CaF2 in Fm-3m, phosphorus at an interstitial site (P(i))
functional: DD-RSH-CAM
remark: the guest may have taken a host atom's site; this charge state isn't settled
distance from the P atom to its nearest neighbour, Ca (charge -2): 2.60 Å